Computed values

Task: estimate the MACE-MPA-0+D3(BJ) (machine-learned potential) result for Te(As) (site 1 of 2) in monoclinic ordered AlAs0.6Sb0.4 (space group Cm) (1/15 substitution).
Answer: substitutional energy 0.34 eV

Q: What does r²SCAN+rVV10 give for Hf(Sc) (site 2 of 2) in monoclinic YSc4In2N7 (yttrium scandium indium nitride) (space group C2/m) (1/8 substitution)?
A: The calculated max. energy gap near E_F is 1.146 eV and the calculated gap between the highest occupied and lowest unoccupied levels is 0.000 eV.

Task: estimate the DFT (PBEsol) result for monoclinic HfTi5Rh8In2 intermetallic (space group P2/m).
Answer: atomic volume 15.2 Å³ per atom

Q: What does DFT (PBEsol) give for neutral v(Si) (next to 2 Si and 2 Sn) in tetragonal ordered Sn0.25Si0.75 (space group P-4m2) (Si-rich environment, 32 atoms per supercell)?
A: The ΔE_f is 1.61 eV.

Q: What does r2SCAN meta-GGA give for a neutral Sn-on-Al antisite (4-fold site) in Ba3Sr2Al5Sn (space group P-6m2) (33-atom cell)?
A: The mean outward relaxation of the nearest neighbours around the defect is 0.098 angstrom and the largest host-atom relaxation distance is 0.155 angstrom.

Task: estimate the DFT (PBEsol) result for orthorhombic Sc2Pd8Zn2InGa3 (space group Immm).
Answer: E_f -0.71 eV/atom

Task: estimate the r2SCAN meta-GGA result for the (110) face of monoclinic ScAg8Zn2 intermetallic (space group C2/m) (film thickness 4.0 Å).
Answer: average nearest-neighbour interatomic distance 2.683 angstrom, separation of the film's two opposite outermost atomic planes 2.722 angstrom and minimum atomic pair distance r_min 2.601 angstrom

Q: What does HSE06 hybrid DFT give for the (311) surface of L12 Ni3Ge (space group Pm-3m) (4.3 Å film)?
A: The electronic density of states near the Fermi level (within about 0.2 eV) is 0.407 states/eV per atom.

Task: estimate the r2SCAN meta-GGA result for neutral N(i) in rhombohedral Zr6CO (space group R32) (32-atom simulation cell, with respect to the elemental phases).
Answer: ΔE_f -3.70 eV

Q: What does SOGGA give for orthorhombic Zr2AlC (zirconium aluminum carbide) (space group Cmcm)?
A: The electronic density of states near the Fermi level (within about 0.4 eV) is 0.418 states/eV per atom.

Task: estimate the r²SCAN+D3(BJ) result for Sb substituting for Se in W3VS7Se (space group P3m1) (1 in 4) (remark: doubtful: the run may have ended in a false, metastable or unconverged electronic or spin state).
Answer: near-E_F spin polarization -31.77 % and net spin magnetisation per cell 4.576 μB

Q: What does r2SCAN meta-GGA give for Ni3InAl2 (space group P4/mmm)?
A: The electronic density of states near the Fermi level (within about 0.2 eV) is 0.356 states/eV per atom.

Q: What does DFT (PBEsol) give for the (11-20) surface of YPd2ZnGa2 (space group P-3m1) (4.3 Å film) (remark: doubtful)?
A: The electronic density of states near the Fermi level (within about 0.2 eV) is 0.523 states/eV per atom.

Task: estimate the DFT-LDA result for trigonal CsAgSnCl6 (cesium silver tin chloride) (space group P312) (remark: doubtful: it includes the strain energy of another functional's geometry).
Answer: E_f -1.29 eV/atom

Q: What does r²SCAN+D3(BJ) give for Ag substituting for Sr in Sr2ZrTiO6 (space group C2/m) (1 in 6)?
A: The net spin magnetisation per cell is 1 μB and the maximum spin magnetic moment on a single atom is 0.372 μB.

Task: estimate the HSE06 hybrid DFT result for Fe5Sn (space group P-3m1).
Answer: electronic density of states near the Fermi level (within about 0.4 eV) 0.264 states/eV per atom, near-E_F spin polarization -17.41 % and maximum spin magnetic moment on a single atom 3.042 μB